Simulation summary

HBr-mediated Al–N bond scission in the AlN model cluster AlCl₂(H₂O)-NH₂ in water, 3 further explicit waters, etchant at 1 mol/L, its parts already together, a path on which the metal first binds the new group / ωB97M-V/C-PCM//B3LYP-D4 (remark: this method missed its lab check; the metal has fewer neighbors than in many solids, so may react far more easily than its film; the metal may hold too few waters; ωB97M-V's barriers on metals are below measured ones) / Gibbs energy barrier at 25 °C (largest rise from the reactants or any minimum reached first): 93.7 kJ/mol / log10 of the Eyring rate per bond in s⁻¹ (25 °C, 1 mol/L of preassociated etchant): -3.6
BPSG dielectric containing three boron and two phosphorus atoms per 14 silicon atoms (represented by Si₂₈B₆P₄O₇₅), reaction B-O + HBr → B-Br + H-O of one molecule with one B-O bond, mean over 3 typical bonds / r2SCAN on r2SCAN+rVV10 geometries (remark: the same calculation in r2SCAN+rVV10 missed its lab check on reaction energies; the glass is a bond-switching model; at some sites the attacked bond doesn't fully break) / reaction energy (from the free gas and the empty glass, negative if favourable): 1.02 eV
amorphous indium gallium oxide with an atomic In:Ga ratio of 1:5, Ga atom (bonded to 4 O; 3.80 Å from the defect) at an O vacancy (charge +2; the missing O was bonded to 1 In and 2 Ga; nearest metals Ga at 2.1 Å, Ga at 2.3 Å, In at 2.4 Å, Ga at 3.1 Å and Ga at 3.2 Å) / HSE06 on r2SCAN geometries (remark: such values missed their lab check; a learned potential made the glass; includes a lasting rearrangement of the glass) / quadrupole coupling C_Q of ⁷¹Ga: -24.2 MHz
Co interstitial in a-Y₂O₃, charge 0, mean over cells' lowest sites / DFT (r2SCAN) (remark: not checked against measurements; a learned potential made the glass; the glass settled further in some cells) / solution energy (against bulk Co): 1.76 eV / solution energy (against a free Co atom): -2.86 eV
MoF₆* + SiH₃* → MoF₅* + SiH₃F* on the Mo/Si-terminated tetragonal MoSi₂(110) surface / RPBE//rev-vdW-DF2 (remark: only an estimate, as no saddle converged) / activation barrier from the separately adsorbed reactants: 0.63 eV
monoclinic ZrO2 [P21/c], Pb on Zr's site, net spin 1 μB at charge -1 and 0 μB at charge -2 / HISS (remark: one charge is never the lowest (negative U); the host also self-traps holes; such barriers missed their lab check, and real ones can be far lower) / classical capture barrier from the configuration-coordinate curves (hole capture at charge -2): 1.58 eV / Marcus capture barrier (hole capture at charge -2): 1.20 eV
PZT 50/50 (Pb₂ZrTiO₆) [R3m], Hf_{Ti} center, in the growth that favours it most, with chemical potentials relative to the elements of -9.21 eV for Hf and -8.05 eV for Ti / r2SCAN with HSE06 band edges (remark: not checked against measurements) / formation energy with Fermi level at valence band top (charge +2): 0.03 eV
C substituting for Si at the metastable form of the coincidence interface of Si-terminated NiSi2(111) with O-terminated α-quartz SiO2(0001), substituting for Si 2.0 Å from the interface plane, one solute atom per 0.88 nm², matched at 7:4 surface cells, rotated by 19.1°, SiO2 strained by 2.4% and 2.4% / DFT (r2SCAN) (remark: not checked against measurements; an idealized interface, with no sites tried inside the SiO2; the partner has distorted; the clean interface may be only metastable) / segregation energy from its most stable form, off the lattice sites beside an empty Si site, in bulk NiSi2 (negative if bound): -0.70 eV
nickel monosilicide (NiSi) [Pnma], solute Rh atoms, rich limits set by the pure elements or spontaneous vacancies, ignoring other compounds / optB86b-vdW on r2SCAN geometries (remark: the same calculation in r2SCAN missed its lab check; may not be converged with the cell's size; this route is in doubt) / equilibrium activation energy of diffusion by Si vacancies, from its most stable site (Ni-rich): 2.57 eV / equilibrium activation energy of diffusion by Si vacancies, from its most stable site (Si-rich): 5.51 eV
one NH₃ molecule on free-standing monolayer 1H-MoS₂ with a hole of one ring (three Mo and three S columns), chemisorbed / r2SCAN+rVV10 (remark: one such state, which may not be the lowest) / distance of its centre of mass from the sheet's mid-plane: 0.55 Å / lateral distance of its centre of mass from the defect's centre: 1.47 Å / angle between the line from the molecule's N to the mean of its H and the normal that points away from the sheet: 80 degrees / Bader charge of the molecule: 0.09 e / shortest distance from the molecule's N to the sheet's Mo: 2.20 Å / longest N-H bond length in the molecule: 1.028 Å
bare Ru(0001) surface, N atom (bonded to 2 C and Hf, and to Ru of the surface; one of 3 alike) of intact adsorbed Hf(NEt2)4, coverage 0.63 per nm² / r2SCAN ΔSCF on r2SCAN+rVV10 geometries (remark: its lab check passed, but had no case like this) / core-level N 1s binding energy (from the Fermi level, calibrated to one measured line): 398.51 eV
gas-phase ligand exchange between RuF₅ and BCl₃ to form RuClF₄ and BCl₂F / collision theory for hard spheres 5 Å across (remark: not checked against measurements; no saddle was found, and the real rate may be far lower) / log10 of an upper bound on the rate constant in cm³ molecule⁻¹ s⁻¹ (100 °C, high-pressure limit): -9.6 / log10 of an upper bound on the rate constant in cm³ molecule⁻¹ s⁻¹ (200 °C, high-pressure limit): -9.5 / log10 of an upper bound on the rate constant in cm³ molecule⁻¹ s⁻¹ (300 °C, high-pressure limit): -9.5 / log10 of an upper bound on the rate constant in cm³ molecule⁻¹ s⁻¹ (400 °C, high-pressure limit): -9.5